DFT results

Task: estimate the rev-vdW-DF2 result for W((CH3)3CN)2 adsorbed on W(110) (remark: this method missed its lab check).
Answer: formation energy w.r.t. W(s) + CH4(g) + NH3(g) + H2(g) 3.14 eV

Q: What does RPBE//rev-vdW-DF2 give for CH3C(C)CH adsorbed on Ru(10-11) (remark: the same calculation in rev-vdW-DF2 missed its lab check)?
A: The energy of formation from CH4(g) and H2(g) is 3.85 eV.

Task: estimate the RPBE//rev-vdW-DF2 result for ZnCl on Rh(111) with 11.9 preadsorbed Zn atoms per nm² (A = 1.01 nm²) (remark: the same calculation in rev-vdW-DF2 missed its lab check on clean surfaces; the surface itself rearranges).
Answer: formation energy, ΔE_form, using solid Zn, HCl gas and H2 gas as references -1.95 eV and ΔE_ads relative to the clean surface (positive = weaker adsorption) -0.42 eV

Task: estimate the HSE result for the nitrogen-on-oxygen substitutional defect in InGaZnO4 (amorphous, low density, 4.75 g/cm³) (O position with first-shell Ga at 1.83, 1.85 Å and Zn at 1.90 Å in the undefected host, EF at the CB minimum, (1/2)N2 and (1/2)O2 as energy references) (remark: a learned potential made the glass; not checked against measurements, and a related check on crystals missed; one site in one model).
Answer: E_f (q = -1) 4.37 eV

Q: What does RPBE//rev-vdW-DF2 give for BHOH/Mo(321) (remark: the same calculation in rev-vdW-DF2 missed its lab check)?
A: The formation energy relative to BH3(g), H2O(g) and H2(g) is -2.55 eV.

Task: estimate the r²SCAN+rVV10//rev-vdW-DF2 result for CH3CH adsorbed on Al/Rh-terminated RhAl(110) (remark: the same calculation in rev-vdW-DF2 missed its lab check).
Answer: energy of formation from CH4(g) and H2(g) 2.00 eV

Q: What does r²SCAN+rVV10//rev-vdW-DF2 give for CH3O* on Al/Ir-terminated IrAl(110) (remark: the same calculation in rev-vdW-DF2 missed its lab check)?
A: The formation energy relative to CH4(g), H2O(g) and H2(g) is 0.34 eV.

Q: What does HSE give for one N atom replacing one O atom in amorphous In-Zn oxide (In:Zn atomic ratio 5:1) (averaged over sites, Fermi level at EC, chemical potentials from ½N2 and ½O2) (remark: a learned potential made the glass; not checked against measurements, and a related check on crystals missed; a single hole may be bound too weakly)?
A: The E_f (q = 0) is 4.68 eV.